Simulation summary

formula  space group  system  method  density of states within about 0.2 eV of the Fermi level [states/eV per atom]  mean Fermi velocity [10⁵ m/s]  energy relative to the unstrained cell [meV/atom]  mean in-plane stress, positive in tension [GPa]
intermetallic MgRuGa  No. 47  +2.4% biaxial strain in the (100) plane  GGA-PBEsol  0.691  4.118  8.739  2.914